Computed values

When breakdown of CH2NH2 already adsorbed on Al/Rh-terminated RhAl(110) into CH2* and NH2* is calculated with RPBE//rev-vdW-DF2, the forward activation barrier from the adsorbed reactant is 1.23 eV.
We ran r2SCAN on an O atom (bonded to 3 In and 1 Zn at 2.04 to 2.20 Å) in amorphous InGaZnO4 (defect-free, quenched sample 3) (remark: such values missed their lab check; a learned potential made the glass) and found that its ¹⁷O quadrupolar coupling constant C_Q is 1.67 MHz and its EFG asymmetry parameter η is 0.85.
We ran r²SCAN+rVV10 on the reaction O-H* + HfCl4 → O-HfCl3* + HCl at a full inhibitor layer of acetic acid (bound by AcOH + OH* → C2H3O2* + H2O; 0.7 per nm²) on SiOCH, modeled as methylated amorphous SiO2 with 2.8 Si-CH3 and 1.4 OH per nm² (1.45 nm² of surface per supercell) (remark: one patch of a glass that a learned potential made; the slab may have a lower form) and found that its TS bond length of the reacting H–Cl pair is 1.38 angstrom, its TS bond length of the reacting Hf–O pair is 2.01 angstrom, its TS bond length of the reacting O–H pair is 1.50 angstrom and its TS bond length of the reacting Hf–Cl pair is 2.83 angstrom.
We ran RPBE//rev-vdW-DF2 on SiH4 adsorbed on Mo(110) precovered with 5.3 Cl per nm² (1.12 nm² cell) (remark: the same calculation in rev-vdW-DF2 missed its lab check on clean surfaces; the layer rearranges into a higher form than its reference, and a lower one may exist; it may split as it lands) and found that its binding energy to the surface (negative if bound) is -0.83 eV.
When the etch step (*Si)3SiH + H2O(g) + H2O(g) → (*Si)2SiH(OH) + *SiH + H2O(g) (H2O breaking the Si-Si back bond, with a second H2O as the proton's relay) on mono-H-terminated Si(111), one H per top-layer Si (periodic surface cell, 1.15 nm² in area) is calculated with rev-vdW-DF2//r²SCAN+rVV10 (remark: r2SCAN+rVV10 missed its lab check on barriers), the activation energy Ea, referenced to the adsorbed state is 2.18 eV, the energy of the transition state relative to the isolated reactants is 1.73 eV and the reverse barrier from the adsorbed products is 1.94 eV.
When the gas-phase dissociative electron attachment e⁻ + WCp2H2 → WCpH2⁻ + Cp is calculated with ωB97M-V//ωB97X-D3(BJ) (remark: not checked against measurements), the minimum energy thermochemically required for the reaction at 0 K is 4.56 eV.
When PH3(a) → PH2(a) + H(a) on NiSi(111)-Ni/Si is calculated with optB88-vdW//rev-vdW-DF2 (remark: the same calculation in rev-vdW-DF2 missed its lab check), the forward activation barrier from the adsorbed reactant is 0.41 eV and the ETS relative to the gas-phase reactant is -0.37 eV.
When single Co atom on freestanding pristine monolayer 1H-WSe2 is calculated with rev-vdW-DF2 on r²SCAN+rVV10 geometries (remark: the same calculation in r2SCAN+rVV10 missed its lab check), the adsorption energy at the most stable site, relative to the isolated atom (positive = bound) is 2.07 eV and the relative energy of the permeation transition state (reference: isolated atom) is -1.24 eV.
We ran HSE06-D3(BJ)//r²SCAN+rVV10 on the reaction HfCl4 → HfCl3* + Cl* at a full inhibitor layer of (dimethylamino)trimethylsilane (bound by SiMe3(NMe2) + H* → SiC3H9* + C2H7N; 2.5 per nm²), less one molecule per cell, on a-HfO2 slab with 6.7 surface OH per nm² (1.19 nm² of surface per supercell) (remark: not checked against measurements; an unconfirmed saddle; one patch of a glass that a learned potential made) and found that its apparent barrier (transition state vs. separated reactants) is -1.78 eV, its activation energy Ea referenced to the adsorbed state is 0.93 eV and its change in transition-state energy due to the inhibitor (inhibited − uninhibited, most favorable site on each) is 0.58 eV.
We ran ωB97M-V//r²SCAN+rVV10 on the reaction InCl3(CH3CN)2* + 3 H* (on O) → In vacancy holding 3 H + InCl3(CH3CN)2(g) at a top In atom (originally bonded to 5 O) on bare bixbyite In2O3(111) surface (periodic surface cell, 1.78 nm² in area) (remark: not checked against measurements; a state may be metastable) and found that its energy required for desorption of the etch product is 3.42 eV.
We ran r²SCAN+rVV10 on the reaction SiCl4(g) + H* → SiCl3* + HCl(g) (exchange with a surface group; the two bonds swap partners) at a surface Ge atom on H-terminated Ge(111) (slab model with a 1.25 nm² lateral cell) (remark: not checked against measurements) and found that its Ea (relative to the adsorbed state) is 2.26 eV, its apparent activation energy (TS relative to the separated reactants) is 2.01 eV, its reverse barrier from the adsorbed products is 1.83 eV and its overall barrier height, largest energy difference between any state and a later, higher one, counting desorption is 2.26 eV.
When the point defect O_i in α-Al2O3 (R-3c, No. 167) (charge +1, spin 1/2, about C1 symmetry, nucleus: O with 4 Al at 1.87 to 1.99 Å, 2.34 Å from the atom with the most spin) is calculated with HSE06, the a_iso(¹⁷O) is -7.03 MHz, the anisotropic ¹⁷O hyperfine coupling constant b (A∥ = a + 2b) is -6.89 MHz, the CQ(¹⁷O) is 2.02 MHz, the EFG asymmetry parameter η is 0.67, the site spin magnetisation (Voronoi-cell integration) is 0.036 electrons and the s-orbital spin population in the atom's PAW sphere is 0.001 electrons.
We ran LAK on r²SCAN geometries on an O atom (bonded to 1 In, 1 Ga and 1 Zn; 3.84 Å from the defect) at interstitial H (charge -1; as H on metal; nearest metals In at 1.8 Å, Zn at 2.2 Å, Zn at 2.9 Å, Zn at 2.9 Å and Ga at 3.1 Å) in a-InGaZnO (In:Ga:Zn = 1:3:2) (remark: such values missed their lab check; a learned potential made the glass; usually not the lowest form at this charge; includes a lasting rearrangement of the glass) and found that its ¹⁷O quadrupolar coupling constant C_Q is 3.95 MHz.
When gaseous VF3 (name: vanadium trifluoride) is calculated with CCSD(T)//ωB97X-D3(BJ) (remark: not checked against measurements), the EA (vertical) is 1.31 eV, the adiabatic electron affinity (EA_a) is 1.73 eV and the VDE of the anion is 2.37 eV.
We ran binary-encounter-Bethe (BEB) theory on Hartree-Fock orbitals with an ωB97M-V threshold on gaseous Nb(NtBu)(NEt2)3 (name: (tert-butylimido)tris(diethylamido)niobium (TBTDEN)) (remark: not checked against measurements; Hartree-Fock's electronic state may differ from DFT's) and found that its maximum total electron ionization cross section σ_max is 55.4 Å² and its peak position of the electron-impact ionization cross section is 76 eV.
We ran r²SCAN-D4//ωB97X-D3(BJ) on the gas-phase dissociative electron attachment e⁻ + GeMe3(NHtBu) → GeMe3 + NHtBu⁻ (remark: not checked against measurements) and found that its minimum energy thermochemically required for the reaction at 0 K is 2.61 eV.
We ran HSE06 on r²SCAN geometries on an O atom (bonded to 1 In and 2 Ga at 1.84 to 2.08 Å) in amorphous In-Ga oxide (In:Ga = 3:1) (defect-free, quenched sample 2) (remark: such values missed their lab check; a learned potential made the glass) and found that its ¹⁷O quadrupolar coupling constant C_Q is 5.89 MHz.
When a Ru atom (bonded to 6 C, and to 3 W of the surface) of intact adsorbed RuCp2 on bare W(110) (coverage 0.88 per nm²) is calculated with r²SCAN ΔSCF on r²SCAN+rVV10 geometries (remark: its lab check passed, but had no case like this; partly dissociated, with a bond stretched by over 18%; its calibration, in a metal, may not carry over; less sure for a transition metal in a compound), the ruthenium 3d5/2 electron binding energy below the Fermi level after calibration against a single experimental peak is 279.99 eV.
When the recoil ejection of Ag from the surface of bare Ag(111) (kick along the outward normal to the Ag atom, which has 9 Ag-Ag bonds to the surface and is outermost, 0.86 nm² cell at 0 K) is calculated with r²SCAN+rVV10 on r²SCAN geometries (remark: the same calculation in r2SCAN missed its lab check on differences between elements' cohesive energies), the neutral Ag removal energy at frozen geometry is 3.81 eV.
We ran r²SCAN+rVV10//rev-vdW-DF2 on the reaction SiBrCH3* → CH3* + SiBr* on Si-terminated tetragonal WSi2(112) (remark: the same calculation in rev-vdW-DF2 missed its lab check; a much lower path may exist) and found that its forward activation barrier from the adsorbed reactant is 1.37 eV.
When the reaction HfCl4 → HfCl3* + Cl* at a full inhibitor layer of aniline (bound by aniline → C6H6N* + ½ H2; 2.0 per nm²), less one molecule per cell, on clean Co(0001) surface (A = 1.47 nm², P = 10 Pa) is calculated with transition-state theory on optB88-vdW//r²SCAN+rVV10 (remark: not checked against measurements; an unconfirmed saddle; the product can fall back, so it assumes a further step that takes 1 s; with estimated vibrations), the log₁₀ of the net reaction rate per surface site (s⁻¹) at 150 °C, side reactions ignored is -0.6, the log₁₀ of the net reaction rate per surface site (s⁻¹) at 250 °C, side reactions ignored is -0.3 and the log₁₀ of the net reaction rate per surface site (s⁻¹) at 350 °C, side reactions ignored is -0.1.
We ran optB88-vdW//rev-vdW-DF2 on scission of surface-bound CHOH into surface-bound CH and OH on Ru(10-11) (remark: not checked against measurements) and found that its reaction energy relative to isolated adsorbed species, without coadsorbate interactions is -1.69 eV.
We ran HSE06 on Be,O-codoped wurtzite GaN with 8.33% of the cation sites occupied by Be and 8.33% of the anion sites by O (cell and ions relaxed to zero stress, single Ga44Be4N44O4 SQS cell) (remark: not checked against measurements) and found that its lattice parameter a is 3.165 angstrom and its cell parameter c is 5.124 angstrom.
When the gas-phase reaction AlMe2(NEt2) → AlMe(NEt2) + Me is calculated with ωB97M-V//PBE0-D3(BJ) (remark: not checked against measurements), the bond dissociation enthalpy at 298 K is 363.1 kJ/mol, the Gibbs free energy change of the reaction at 298 K and 1 bar is 316 kJ/mol, the Gibbs free energy change of the reaction at 500 K and 1 bar is 282 kJ/mol and the Gibbs free energy change of the reaction at 700 K and 1 bar is 249 kJ/mol.